{"formula": "AgH4NaPt", "sg": "I-4m2", "xc": "r2SCAN", "formation energy [eV atom⁻¹]": -0.2}
{"formula": "Al3CuIn2O8", "sg": "P1", "case": "tin-for-indium substitution (Sn(In)) (site 2 of 2), on 1 of 4 sublattice sites", "xc": "r2SCAN", "remark": "doubtful: it includes the strain energy of another functional's geometry", "substitution energy E_sub [eV]": 1.7}
{"formula": "GeSeSn2Te2", "sg": "P3m1", "case": "(11-20) facet, t_film = 6.4 Å", "xc": "r2SCAN", "ionization energy [eV]": 4.9}
{"formula": "ferrite (Fe)", "experiment": "ordered moment = 2.2 μB (bcc, for Fe, 0 K, neutron diffraction)", "xc": "PBEsol", "DOS within ~0.4 eV of E_F [states/eV per atom]": 0.940, "spin polarization around the Fermi energy [%]": 34.02, "maximum atom-resolved spin moment [Bohr magnetons]": 2.195}
{"formula": "V2C", "sg": "P-3m1", "xc": "PBEsol", "DOS within ~0.2 eV of E_F [states/eV per atom]": 0.534, "mean Fermi velocity ⟨v_F⟩ [10⁵ m/s]": 2.228}
{"formula": "ordered Cd0.5Zn0.5Te", "sg": "R3m", "case": "(11-20) facet, t_film = 6.8 Å", "xc": "PBE+D3(BJ)", "ionization energy [eV]": 5.1}
{"formula": "In2AlGaO6", "sg": "R3", "xc": "PBEsol", "remark": "doubtful", "hole effective mass (harmonic mean over directions) [mₑ]": 1.657}
{"formula": "CoFe2Ni", "sg": "P4/mmm", "xc": "PBEsol", "remark": "doubtful: the cell is unstable against strain in DFT", "elastic constant C11 [GPa]": 213.6, "elastic constant C12 [GPa]": 229.2, "elastic constant C13 [GPa]": 191.4, "elastic constant C33 [GPa]": 238.3, "elastic constant C44 [GPa]": 120.3}
{"formula": "InP", "case": "(110) film, thickness t ≈ 8 Å", "xc": "PBEsol", "computed minimum direct band gap [eV]": 1.275}
{"formula": "ordered Sc0.6In0.4N", "sg": "I4/mmm", "case": "(110) facet, t_film = 9.1 Å", "xc": "vdW-DF-C09", "remark": "doubtful: it includes the strain energy of another functional's geometry", "surface energy [J m⁻²]": 1.3}
{"formula": "Ir2B3", "sg": "C2/m", "case": "(100) surface, 5.2 Å film", "xc": "PBE", "DOS within ~0.2 eV of E_F [states/eV per atom]": 0.302}
{"formula": "Al2As3Ga3P2", "sg": "Imm2", "case": "(100) facet, t_film = 8.0 Å", "xc": "LDA", "computed minimum direct band gap [eV]": 1.192}
{"formula": "HfS4V", "sg": "P2/c", "case": "sheet, number of layers: 1", "xc": "PBE+D3(BJ)", "work function [eV]": 5.8}
{"formula": "Mn2SeTe", "sg": "P4mm", "case": "sheet, 1 layer", "xc": "rev-vdW-DF2", "formation energy [eV atom⁻¹]": -0.1}
{"formula": "Hg2Mg2Te5Zn", "sg": "Cm", "case": "(010) facet, t_film = 6.8 Å", "xc": "r2SCAN", "computed minimum direct band gap [eV]": 1.818}
{"formula": "cubic CaO3Zr", "sg": "Pm-3m", "case": "niobium-for-zirconium substitution (Nb(Zr)), Nb doping level: 25%", "xc": "PW91", "remark": "doubtful", "net magnetic moment of the simulation cell (spin only) [Bohr magnetons]": 0.000, "maximum atom-resolved spin moment [Bohr magnetons]": 0.000}
{"formula": "Hg2Sr3", "sg": "P4/mbm", "case": "(100) facet, t_film = 13.7 Å", "xc": "r2SCAN+SOC", "remark": "doubtful", "DOS within ~0.2 eV of E_F [states/eV per atom]": 0.753}
{"formula": "In4S2SeTe", "sg": "P3m1", "xc": "PBE+D3(BJ)", "a [angstrom]": 4.031, "lattice parameter c [angstrom]": 16.70}
{"formula": "PtS2Se2Sn", "sg": "P3m1", "case": "neutral sulfur monovacancy (V(S)) (next to 3 Pt), 24 atoms per supercell, pure elements as reference", "xc": "SCAN", "remark": "doubtful: it includes the strain energy of another functional's geometry", "defect formation energy [eV]": 2.3}
{"formula": "VCr2SeSTe4", "case": "neutral V-on-Cr antisite (6-fold site) in a sheet, 27-atom cell, from the pure elements", "xc": "r2SCAN", "remark": "not the ground state; doubtful: it includes the strain energy of another functional's geometry", "defect formation energy [eV]": -0.6}
{"formula": "HfS2Se2Ti", "sg": "Pm", "case": "sheet, 2-layer", "xc": "RPBE", "work function [eV]": 5.4}
{"formula": "Co2NiSi6", "sg": "Immm", "case": "(100) facet, t_film = 7.5 Å", "xc": "LDA", "DOS within ~0.2 eV of E_F [states/eV per atom]": 0.529}
{"formula": "C2N2Nb3Ta", "sg": "Pmm2", "xc": "PBEsol", "formation energy [eV atom⁻¹]": -0.8}
{"formula": "C4CaMg", "sg": "Cm", "xc": "PBE", "minimum distance between any two atoms [angstrom]": 1.259}